{"compound": "reaction Ru(EtCp)2* → Ru(EtCp)* + (EtCp)* on Ru(0001) precovered with 7.5 CO per nm²", "system": "supercell area of 1.59 nm²", "method": "RPBE//rev-vdW-DF2", "remark": "any barrier to entering the layer is left out; DFT didn't follow the whole path", "E_TS relative to the gas-phase reactant [eV]": 3.08}
{"compound": "conversion of surface-bound Rh(N,N′-dimethylacetamidinato)(CO)2 into Rh(CH3NC(CH3)NCH2)(CO)2* and an adsorbed H atom on a (111) rhodium surface with a coadsorbed CH3 layer of 6.4 per nm²", "system": "1.57 nm² cell, Me-amd: N,N'-dimethylacetamidinate", "method": "r²SCAN+rVV10//rev-vdW-DF2", "remark": "the same calculation in rev-vdW-DF2 missed its lab check on clean surfaces' barriers; any barrier to entering the layer is left out; the slab's lower magnetic state isn't used", "E_TS relative to the gas-phase reactant [eV]": -2.01}